compound & symmetry & functional & V/N [Å3/atom] \\
\hline
Ta$_{4}$SiC & No. 10 & DFT-HSE06 & 15.8 \\